r2SCAN run on Bi solute at the Σ9(221)[1-10] STGB in fcc Al, substitutional at the most open Al site, one solute per 0.96 nm² (remark: this method missed its lab check) finished: segregation energy from a substitutional site in bulk Al (negative if bound) = -0.85 eV